Computed values

| Formula | Space group | System | Method | Remark | Result |
|---|---|---|---|---|---|
| bare diamond(100), with symmetric dimers (2×1) | - | O atom (in C5H7O2; bonded to 2 C) of reacted acetylacetone (enol) (split into C5H7O2 (on C) and H (on C)), coverage 0.99 per nm² | r²SCAN ΔSCF on r²SCAN+rVV10 geometries | other products may be lower | E_B(O 1s) (adsorbate-free surface E_vac = 0, calibrated to one experimental line) 537.39 eV |
| reaction Rh(CH2CHCH2)(CO)2(g) + 7/2 H2(g) → Rh(s) + 2 CO(g) + 3 CH4(g) | - | - | r²SCAN+rVV10//rev-vdW-DF2 | this method missed its lab check, putting depositions too far uphill | reaction energy (electronic) -2.47 eV; Gibbs free energy change at 200 °C for gaseous reactants and products each at 1 bar -2.49 eV; Gibbs free energy change at 300 °C for gaseous reactants and products each at 1 bar -2.58 eV; Gibbs free energy change at 400 °C for gaseous reactants and products each at 1 bar -2.66 eV |
| silicon (001)-2x1 passivated with chlorine except at the sites involved | - | reaction P(SiH3)3(g) → P(SiH3)2* + SiH3* (dissociative adsorption) at the two atoms of one dimer (bare Si and bare Si), 2.36 nm² supercell | r²SCAN+rVV10 | - | TS bond length of the new P-Si bond 2.30 angstrom; silicon-silicon distance at the transition state for the bond the reaction forms 2.79 angstrom; saddle-point distance R(P···Si) of the bond broken in the reaction 2.43 angstrom |
| transition state of the gas-phase abstraction Mo((CH3)3CN)2(N(CH3)2)2 + H → Mo((CH3)3CN)2(CH3NCH2)(N(CH3)2) + H2 | - | doublet PES | ωB97X-D3(BJ) | - | magnitude of ν_imag 1093 cm⁻¹; overall charge on the first reactant's atoms by Hirshfeld (stockholder) partitioning 0.07 e; fragment spin population of reactant 1 0.48 |
| monoclinic HfO2 | P21/c | Sr on Hf's site next to interstitial Cu, charge -1, atom: Sr with 7 O at 2.27 to 2.47 Å, part of the defect | r²SCAN | - | net Bader charge on Sr in the ground state 1.57 e |
| nickel monosilicide (NiSi) | Pnma | Mo randomly substituted for Ni, 6.2 defects per 100 lattice sites, i.e. 12% of the Ni sublattice | GGA-PBEsol | a cell changed shape, which a film might not allow | atomic RMSD from ideal lattice sites 0.15 angstrom; largest principal strain against the perfect crystal at equal volume, in any cell, uncertain by up to 2 points 6.3 % |
| the gas-phase abstraction Sc(N(CH3)2)3 + O → Sc(CH3NCH2)(N(CH3)2)2 + OH | - | - | r²SCAN-D4//ωB97X-D3(BJ) | the same calculation in ωB97M-V missed its lab check on transition metals' reaction enthalpies | heat of reaction ΔH at 298 K -111.7 kJ/mol |
| amorphous InGaZnO₄ surface carrying 6.9 × 10¹⁴ OH/cm² | - | band of the W-F stretch of F bonded to W (mixed with the bend of OH bonded to Ga and W; the higher in wavenumber of 2 such; one mode per cell) at the reacting site after the step O-H* + WF6 → O-WF5* + HF, cell area 1.2 nm² | rev-vdW-DF2 | one small patch, and a learned potential made the glass; the product may have lower forms | avg. bond length (stretching bonds) 1.878 angstrom |
| amorphous ternary oxide containing gallium and zinc in a mole ratio of 1 to 2 | - | O atom (bonded to 3 Zn; 2.99 Å from the defect) at interstitial H (charge +1; as a hydroxyl; nearest metals Zn at 2.3 Å, Zn at 2.4 Å, Ga at 2.6 Å, Zn at 2.7 Å and Zn at 3.1 Å) | LAK on r²SCAN geometries | such values missed their lab check; a learned potential made the glass; includes a lasting rearrangement of the glass; the sign means little, as η is near 1 | C_Q (e²qQ/h) of ¹⁷O 4.42 MHz |
| rutile germanium dioxide | P4₂/mnm | Pt_{Ge} defect, charge state 0 | r²SCAN | - | average net Bader charge of 6 oxygen atoms at a distance of 2.0 Å from the defect centre -1.14 e; average net Bader charge of 2 germanium atoms at a distance of 2.9 Å from the defect centre 2.59 e; average net Bader charge of 4 oxygen atoms at a distance of 3.3 Å from the defect centre -1.29 e; average net Bader charge of 3 germanium atoms at a distance of 3.4 Å from the defect centre 2.58 e |
| amorphous TiSi2O6 | - | one N2 molecule, at one cell's bottleneck, in a ring of 3 Ti, 3 Si and 6 O atoms, centred 2.08 Å from the nearest atom of the undisturbed glass, closest contact N to O 2.59 Å | r²SCAN+rVV10 | not checked against measurements; a learned potential made the glass | energy barrier for permeation from the gas phase to the highest saddle point on the most favourable path through the glass 1.13 eV; E_a for diffusion (highest transition state on the easiest route through the glass vs. the most stable site) 1.43 eV; ZPE correction to the activation energy of permeation 0.06 eV |
| amorphous ternary oxide containing indium and zinc in a mole ratio of 1 to 3 | - | In atom (neighbours O at 2.08, 2.09, 2.17, 2.26, 2.28 and 2.28 Å; nearest metal Zn at 3.01 Å; 2.67 Å from the defect) at interstitial H (charge +1; as a hydroxyl; nearest metals Zn at 2.4 Å, Zn at 2.5 Å, In at 2.6 Å, In at 2.7 Å and In at 2.7 Å) | LAK ΔSCF on r²SCAN geometries | not checked against measurements; a learned potential made the glass; without the cell's charged background, about 0.2 eV higher per unit of positive charge | ΔE_B(In 3d) with respect to the pristine-film In average -0.23 eV |
| cubic gallium arsenide | - | O_{As}–Hᵢ complex, charge 0, C3v symmetry, local vibrational mode: the 2nd highest of 4, shared by the defect's O and H, 2-fold degenerate | PBEsol at r²SCAN's lattice | the cell may be too small | harmonic vibrational frequency (64-site supercell, single k-point) 445 cm⁻¹ |
| short-circuited capacitor of (100)-oriented tetragonal ZrO₂ (space group P42/nmc) with (110)-oriented platinum electrodes | - | 8-cation-layer film on the polar-phase lattice, indexed pseudocubically, 4-fold axis in the plane parallel to the polar phase's long axis, fcc Pt coherently strained to the film, sharp interfaces, monodomain | r²SCAN+rVV10 | the same calculation in HSE06 missed its lab check; the electrode is strained by up to 5.3%; an electrode reconstructed | average electron Schottky barrier of the top and bottom interfaces 1.92 eV; hole barrier height averaged over both interfaces 2.67 eV |
| pre-reaction complex of the gas-phase silylation InF₃ + SiH₂Cl₂ → In(SiHCl₂)F₂ + HF | - | calculated as a singlet | ωB97X-D3(BJ) | - | molar entropy at 298 K and 1 bar referenced to the isolated reactants -146.8 J/(mol K); length of the extra indium-chlorine bond connecting the two reaction partners 2.56 angstrom; Mayer bond order of the additional In–Cl bond between the two reactants 0.39; length of the extra fluorine-silicon bond connecting the two reaction partners 2.43 angstrom; Mayer bond order of the additional F–Si bond between the two reactants 0.16; overall charge on the first reactant's atoms by Hirshfeld (stockholder) partitioning -0.17 e |
| the product complex of the gas-phase abstraction W(CH3)6 + NH2 → W(CH2)(CH3)5 + NH3 | - | doublet | PW6B95-D3(BJ)//ωB97X-D3(BJ) | not checked against measurements; a run didn't converge | relative enthalpy at 298 K (vs. separated reactants) -78.9 kJ/mol |
| wurtzite aluminum nitride | - | S_{N}–S_{N} complex, charge state 0 | r²SCAN | such values missed their lab check, which had only other elements | ΔE_B(Al 2p) w.r.t. perfect bulk (initial-state approx., 1 atom, 1.8 Å from defect center) -0.82 eV; ΔE_B(Al 2p) w.r.t. perfect bulk (initial-state approx., 1 atom, 2.6 Å from defect center) 0.41 eV; initial-state Al 2p BE shift vs. pristine bulk (one atom at 2.7 Å from the defect center, lower-valued of 2 distinct environments there) 0.25 eV; initial-state Al 2p core-level shift (CLS, binding-energy scale) from pristine bulk for one atom in the shell 2.7 Å from the defect center, higher in value of the shell's 2 site classes 0.39 eV; ΔE_B(Al 2p) w.r.t. perfect bulk (initial-state approx., 1 atom, 2.8 Å from defect center) 0.34 eV; ΔE_B(Al 2p) w.r.t. perfect bulk (initial-state approx., 1 atom, 3.3 Å from defect center) -0.39 eV |
| sphalerite zinc selenide | - | Al_{Zn} defect, charge state +1 | r²SCAN | - | direction-independent on-site spring constant k of aluminum 10.4 eV/Å² |
| amorphous ternary oxide containing gallium and zinc in a mole ratio of 5 to 1 | - | O atom (bonded to 2 Ga and 1 Zn; to 3 Ga and 1 Zn without the defect; 2.38 Å from the defect) at an O vacancy (charge +2; the missing O was bonded to 3 Ga; nearest metals Ga at 2.2 Å, Ga at 2.4 Å, Ga at 2.5 Å, Ga at 2.5 Å and Ga at 2.8 Å) | r²SCAN | not checked against measurements; a learned potential made the glass; includes a lasting rearrangement of the glass; without the cell's charged background, about 0.2 eV higher per unit of positive charge; with the core hole its sign may differ | O 1s binding energy shift without final-state effects, relative to the O average in the defect-free film -0.10 eV; initial-state O 1s core-level binding energy shift relative to the same atom in the defect-free structure 0.00 eV |
| reaction Ru(Me-amd)2(CO)2* → Ru(Me-amd)(CO)2* + Me-amd* on Al-terminated RuAl(100) precovered with 13.6 H per nm² | - | 1.61 nm² cell, Me-amd: N,N'-dimethylacetamidinate | rev-vdW-DF2 | this method missed its lab check on clean surfaces' barriers; the barrier may be far too high, as the path may not begin at the reactant's lowest pose; any barrier to entering the layer is left out; DFT didn't follow the whole path | E_TS relative to the gas-phase reactant -2.35 eV |
| XeF₂ on unpassivated hexagonal La₂O₃(0001) | - | intact molecule, surface coverage 0.83 nm^-2 | RPBE-D3//r²SCAN+rVV10 | not checked against measurements; at best metastable, as a reacted form is lower in r2SCAN+rVV10 | E_ads (negative for stable adsorption) -0.37 eV |
| cubic Y2O3 | Ia-3 | N on O's site next to a vacancy of Y, charge 0, C1 symmetry | r²SCAN | - | N–O bond length at the defect 1.261 angstrom; total magnetic moment (spin contribution) 2 μB |
| amorphous ternary oxide containing gallium and zinc in a mole ratio of 1 to 1 | - | O atom (bonded to 2 Ga and 1 Zn; 2.89 Å from the defect) at an O vacancy (charge 0; the missing O was bonded to 2 Ga and 1 Zn; nearest metals Ga at 1.5 Å, Ga at 1.7 Å, Ga at 3.5 Å, Ga at 3.6 Å and Zn at 3.6 Å) | r²SCAN | not checked against measurements; a learned potential made the glass; includes a lasting rearrangement of the glass; with the core hole its sign may differ | O 1s binding energy shift without final-state effects, relative to the O average in the defect-free film 0.25 eV; initial-state O 1s core-level binding energy shift relative to the same atom in the defect-free structure 0.05 eV |
| amorphous ternary oxide containing indium and zinc in a mole ratio of 2 to 1 | - | In atom (with a share of the trapped electrons; neighbours O at 2.20, 2.26, 2.30 and 2.53 Å; nearest metal Zn at 2.80 Å; 2.45 Å from the defect) at interstitial H (charge -1; as a hydroxyl; nearest metals In at 2.4 Å, In at 2.7 Å, In at 2.7 Å, In at 2.8 Å and Zn at 2.8 Å) | r²SCAN | a learned potential made the glass; the structure isn't a minimum in HSE06; it may ionize in a larger cell; metals trap two of the electrons, and in HSE06 such forms are almost never as stable as charge +1 | Δn_s in the atomic sphere relative to the same atom without the defect 0.16 |
| 4H-SiC | P63mc | interstitial Ru, net spin 1 μB at charge +1 and 0 μB at charge 0, in a metastable form at charge +1 | DD-r²SCAN + one-dimensional multiphonon theory with HSE06 coupling | one charge is never the lowest (negative U); other routes probably dominate; such values missed their lab check badly, and real capture can be far faster | direct multiphonon electron capture cross-section at room temperature, charge state +1 2.3e-20 cm² |
| h-BN | P63/mmc | O on N's site next to interstitial H, at the measured lattice, charge 0, atom: B with 1 H at 1.19 Å, 2 N at 1.49 Å and 1 O at 1.72 Å, 1.2 Å from the defect | r²SCAN ΔSCF | such values missed their lab check, which had only other elements | B 1s BE shift vs. pristine crystal -0.30 eV; initial-state term of ΔE_B(B 1s) (defective minus perfect crystal) -0.34 eV; final-state relaxation contribution to the B 1s BE shift from the perfect-lattice value 0.04 eV |
| amorphous InGaZnO_x (In/Ga/Zn molar ratio 1/1/4) | - | Zn atom (bonded to 4 O; 3.37 Å from the defect) at interstitial H (charge -1; as a hydroxyl; nearest metals Zn at 2.5 Å, Zn at 2.5 Å, Zn at 2.5 Å, Zn at 2.8 Å and Ga at 3.2 Å) | LAK on r²SCAN geometries | such values missed their lab check; a learned potential made the glass; it may ionize in a larger cell; metals trap two of the electrons, and in HSE06 such forms are almost never as stable as charge +1; the sign means little, as η is near 1 | ⁶⁷Zn C_Q -21.6 MHz |
| amorphous ternary oxide containing indium and zinc in a mole ratio of 1 to 5 | - | O atom (bonded to 1 In and 3 Zn; 3.65 Å from the defect) at interstitial H (charge -1; as H on metal; nearest metals Zn at 1.7 Å, Zn at 1.7 Å, Zn at 2.9 Å, Zn at 3.1 Å and Zn at 3.2 Å) | HSE06 on r²SCAN geometries | such values missed their lab check; a learned potential made the glass; usually not the lowest form at this charge | C_Q (e²qQ/h) of ¹⁷O -2.71 MHz |
| [WO₂(C₂HO₄)(C₂O₄)(OH)]²⁻ in aqueous solution | - | octahedral, singlet, ligand bound by 3 carboxyl O, protonated at carboxyl O; ligand, in any protonation state: oxalate | ωB97M-V/SMD//B3LYP-D4 with 12 explicit outer waters | - | sum of IAO charges on the outer-shell water molecules -0.39 e |
| 4H-SiC(112̄0)/SiO₂ interface structure | - | C vacancy (charge 0; 2.2 Å into the 4H-SiC from the interface; nearest its centre are O at 0.4 Å, Si at 1.9 Å and Si at 1.9 Å) in a stack | PBEsol on HSE06 geometries | atoms' shifts narrowly missed their lab check; one small model of the interface; atoms move off their sites | defect-induced initial-state C 1s core-level shift for one atom 3.2 Å from the defect center 0.09 eV |
| reaction SiH2Cl2* → SiH2Cl* + Cl* on Si-terminated IrSi(011) (axes b < a < c) precovered with 2.5 CH2CHCH2 per nm² | - | surface cell area 1.57 nm² | RPBE//rev-vdW-DF2 | not checked against measurements | ΔE_r (each adsorbed species calculated separately) -0.92 eV |
| InF₃ surface with (011̄2) orientation | - | reaction In(SCH3)2* + F* + CH3SH(g) → In(SCH3)3* + HF(g) at a top In atom (originally bonded to 6 F), 1.17 nm² surface cell | rev-vdW-DF2//r²SCAN+rVV10 | not checked against measurements; a state may be metastable | reaction energy ΔE for taking up the ligand 0.31 eV |